Calculated properties

crystal & space group & case & theory & result \\
\hline
AcP (actinium phosphide) & Fm-3m, No. 225 & (1 0 0) surface & r2SCAN+rVV10 & surface energy σ 0.8 J/m2 \\
KSrCaNF$_{2}$ & P3m1, No. 156 & - & HSE & computed E$_{g}$^dir 2.59 eV; computed band gap with SOC 2.53 eV \\
Zr$_{4}$Co$_{7}$Si$_{6}$ & Im-3m, No. 229 & - & r²SCAN & atomic volume 13 A^3/atom \\
Ta$_{10}$NbPd & P4/mmm, No. 123 & - & r²SCAN & phonon-limited resistivity at 300 K along the most conductive direction (r2SCAN) 21.09 uOhm cm; resistivity ratio of the least conductive to the most conductive direction at the r2SCAN level 2.05; r2SCAN electron-phonon resistivity at 77 K in the Ziman approximation 4.45 uOhm cm; phonon-limited (1/ρ)(dρ/dT) at T = 300 K from r2SCAN 0.353 % per K; τ$_{Drude}$ (300 K, r2SCAN) 6.4 fs; intraband plasma energy at the r2SCAN level 5.47 eV \\
(1 1 0) double perovskite Ba$_{2}$YBiO$_{6}$ surface & - & - & r²SCAN & surface energy σ 1.2 J/m2 \\
Cs$_{2}$AgYCl$_{6}$ & Fm-3m, No. 225 & - & DD-RSH-CAM with spin-orbit coupling & computed DD-RSH-CAM minimum direct gap minus fundamental gap 0.38 eV \\
Cd$_{5}$(SH)S$_{4}$Cl & Pm, No. 6 & - & HSE06+D3 & magnetic moment 0.0 μ_B/atom \\
TiVMnFe & F-43m & (111) surface & r²SCAN & surface energy σ 2.2 J/m2 \\